Calculated properties

Ba3Al3Si2Ge (R32)
functional: r2SCAN+rVV10
remark: doubtful: it includes the strain energy of another functional's geometry
mixing energy relative to BaAlGe and BaAlSi in the P6̄m2 structure: -0.416 meV/atom